First-principles data

- Sr2ZnO3 (C2/c), (001) surface, 11.8 Å film: r2SCAN+D3(BJ)-ATM EA 1.98 eV